SbVS4 (#156) by vdW-DF-cx => total magnetic moment per atom 0.2 μ_B/atom
TiTa2HfSi4 (#160) by MACE-MPA-0 (machine-learned potential) => frequency of the lowest Γ-point optical mode (negative values denote imaginary frequencies) 80.27 cm^-1
GaS, atomically thin sheet, on the lattice of GaSe by HSE06@PBE => electron affinity 4.5 eV
As2Te (#64), at 6 GPa by r²SCAN+rVV10 (remark: doubtful: the average over energy may be far from the value at the Fermi level itself, and can even change the other way) => density of states within about 0.4 eV of the Fermi energy 0.361 states/eV per atom
Cd2AsCl (R-3m), at 4 GPa by GGA-PBE => a-axis length 4.052 Å, unit-cell edge length c 19.21 Å, crystallographic density Dx 6.115 g/cm3, mean NN distance 2.777 Å, shortest Cl–X distance (X in the first shell) 2.967 Å, longest Cl–neighbour distance in the first coordination sphere 2.967 Å
ZrSeTe, atomically thin sheet, +2% biaxial strain in its plane by GGA-PBE => electron affinity 4.8 eV
Ti2CaSrO6 (#63), +1% biaxial strain in the (001) plane by GGA-PBEsol (remark: doubtful: differences from other cells or methods may come from unequal k-meshes, smearings or other settings) => CBM effective mass 0.68 m₀
AlB2N2P (#8), -0.5% uniaxial strain along [001] by PBE+D3(BJ) => ΔE vs. the undeformed cell 0.060 meV/atom, uniaxial tensile stress (negative in compression) -0.147 GPa
SnGe2C (#160) by rev-vdW-DF2 => volume 20 Å³ per atom
CoIrCl6, sheet, +0.75% biaxial strain in its plane by PET-OMAD-S (machine-learned potential) => ΔE vs. the undeformed cell 0.817 meV/atom, mean in-plane 2D stress (positive = tensile) 0.464 N/m
MoTiNb2O8 (#47) by GGA-PBEsol => density of states within about 0.4 eV of the Fermi energy 0.519 states/eV per atom, spin polarization P close to the Fermi level 9.98 %, maximum site-projected spin moment 0.441 μ_B
Al8BSi5 (#166) by GGA-PBE => density of states within about 0.4 eV of the Fermi energy 0.293 states/eV per atom